* Nb in place of one Si atom 2.5 Å below the Ni/Si-terminated NiSi(111) surface, axes b < a < c: rev-vdW-DF2 (remark: a whole plane shifted sideways, so it may depend on the slab's size) signed vertical distance of Nb above the clean slab's top atoms -1.88 Å, off-center displacement of Nb 0.66 Å, closest niobium–nickel contact distance 2.40 Å, closest niobium–silicon contact distance 2.66 Å, net charge on niobium (Bader partitioning) 1.11 e, largest shift in a host atom's position 0.84 Å
* Nb in place of one Si atom in the top plane of the Co/Si-terminated CoSi(100) surface: rev-vdW-DF2 signed vertical distance of Nb above the clean slab's top atoms 0.27 Å, off-center displacement of Nb 0.29 Å, closest niobium–cobalt contact distance 2.43 Å, closest niobium–silicon contact distance 2.72 Å, net charge on niobium (Bader partitioning) 0.96 e, largest shift in a host atom's position 0.07 Å
* single Nb-for-Co substitution 0.7 Å under the terminating Si plane of CoSi2(111): rev-vdW-DF2 signed vertical distance of Nb above the clean slab's top atoms -0.24 Å, off-center displacement of Nb 0.44 Å, closest niobium–silicon contact distance 2.59 Å, net charge on niobium (Bader partitioning) 0.82 e, largest shift in a host atom's position 0.59 Å
* Nb in place of one W atom 2.2 Å below the W(110) surface: rev-vdW-DF2 signed vertical distance of Nb above the clean slab's top atoms -2.17 Å, off-center displacement of Nb 0.00 Å, closest niobium–tungsten contact distance 2.71 Å, net charge on niobium (Bader partitioning) 0.70 e, largest shift in a host atom's position 0.03 Å